DFT results

Calculations on Zr4RhCu (#97) with PBEsol with the coupling to phonons yield a Sommerfeld coefficient γ of 34.65 mJ/(mol K²). Calculations on Y2VO4(PO4) (#119) with DFT-r2SCAN yield a density of 4.23 g/cm³, an energy above competing phases of 6 meV/atom and a cohesive energy of 6.54 eV/atom. Calculations on TiWO2(PO4)2 (#85) with r2SCAN+rVV10 yield a magnetic moment of 0.00 μB per atom. Calculations on Ca2OsH6 (#225) with DFT-r2SCAN yield a density of 4.89 g/cm³, an energy above competing phases of -257 meV/atom and a cohesive energy of 3.63 eV/atom. Calculations on Li2MgIrSi (R3m) with phonons alone in PBEsol, at 300 K yield a mean free path of electrons at 300 K of 18.8 nm. With DFT-r2SCAN, we obtain for ZrNi2Si2 (#139) an energy above competing phases of -43 meV/atom and a states at Fermi level of 0.51 per eV per atom. With r2SCAN+rVV10, we obtain for Be2SbI (#122) a formation energy of -0.03 eV per atom. With r2SCAN+rVV10, we obtain for ThBiAs (P4/nmm) a volume of 27.8 Å³ per atom. With r2SCAN+rVV10, we obtain for RbInBr2 (#129) a density of 4.08 g/cm³ and a cohesive energy of 2.94 eV/atom. With DFT-HSE06, we obtain for CNCl (cyanogen chloride) (#59) a calculated least direct gap of 7.22 eV. With DFT-r2SCAN, we obtain for YRh3B2 (#191) a logarithmic mean energy of the phonons that couple in r2SCAN of 13.5 meV, a London penetration depth without defects in r2SCAN of 53 nm, a coherence length without defects in r2SCAN of 100 nm, a spread of the superconducting gap over the Fermi surface in r2SCAN of 96 %, a product of λ and the phonons' mean square energy in r2SCAN of 429 meV² and a thermodynamic critical field at 0 K of 47 mT. With r2SCAN+rVV10, we obtain for Ba3NbSb3O (Pnma) a magnetic moment of 0.00 μB per atom. Calculations on HfTa15O35 (Amm2) (wavelength: 633, thickness: 10) with DFT-PBEsol yield a redness a* of 20, a yellowness b* of -6, a chroma C* of 21, a share of sunlight that a flat surface absorbs of 58 %, a transmittance of daylight through a film 10 nm thick of 87 % and a width of the hyperbolic range of photon energy of 1.22 eV. Calculations on LuScS2 (#141) with DFT-r2SCAN yield a magnetic moment of 0.00 μB per atom. Calculations on BaRhSi3 (#107) with DFT-r2SCAN yield a magnetic moment of 0.00 μB per atom. Calculations on ErSc3O6 (#24) with DFT-r2SCAN yield an electronic permittivity of 4.13, a lowest optical vibration at Γ of 106 cm⁻¹, a highest vibration at Γ, with the longitudinal shift of 698 cm⁻¹ and a mean frequency of the polar vibrations of 327 cm⁻¹.